Calculations on KRbSe₄Te in Cm, #8 with r2SCAN+rVV10 yield a cell volume per atom of 30.8 A^3/atom.